AlInLi2S4 (I-4) by PBEsol → hole effective mass (harmonic mean over directions) 0.842 m_0, polycrystalline shear modulus in the Voigt-Reuss-Hill approximation 18.61 GPa, isotropic Young's modulus in the Voigt–Reuss–Hill (VRH) scheme 48.84 GPa, second-order elastic constant C11 57.83 GPa, second-order elastic constant C12 30.94 GPa, second-order elastic constant C13 38.52 GPa
MoGe (Cmcm) by PBEsol → electron-phonon coupling strength λ 0.368, 300 K electron mean free path 5.586 nm
Pb3MgO4 (P-43m) by MACE-MPA-0 (machine-learned potential) → formation energy per atom -1.41 eV/atom
Ni5Pt (P-6m2) by OFR2 → magnetization M 0.60 μ_B/atom